DFT results

Within revTPSS, trigonal copper gallium aluminum oxide Cu2GaAlO4 in P-3m1, No. 164 (+1% uniaxial strain along [11-20], other dimensions held) is found to have an electron band mass of 0.53 m0.

Within r2SCAN, monoclinic Ge2SSe3 in C2, No. 5 (+2.4% biaxial strain in the (001) plane, other dimensions held) is found to have an electron band mass of 1.39 m0.

tetragonal yttrium aluminum gallium nitride Y2Al5GaN8 in P4/mmm, No. 123 was studied in PBEsol, where its electron band mass equals 0.22 m0.

monoclinic indium gallium aluminum arsenide In3Ga2AlAs6 in C2, No. 5 was studied in r²SCAN+D3(BJ), where its electron band mass equals 0.05 m0.

Within r2SCAN, tetragonal barium zirconium tin oxide Ba2ZrSnO6 in P4/mmm, No. 123 is found to have an electron band mass of 0.33 m0.

trigonal magnesium mercury sulfide MgHg2S3 in P3m1, No. 156 was studied in PBEsol (remark: doubtful: the gap is so narrow that the bands may be inverted), where its electron band mass equals 0.04 m0.

Ge3Si7 in Cm (-2.4% uniaxial strain along [010]) was studied in RPBE (remark: doubtful: the gap is so narrow that the bands may be inverted), where its electron band mass equals 0.26 m0.

Within RPBE, trigonal indium gallium aluminum nitride In2GaAl3N6 in P31m, No. 157 (+2.4% uniaxial strain along [0001]) is found to have an electron band mass of 0.17 m0.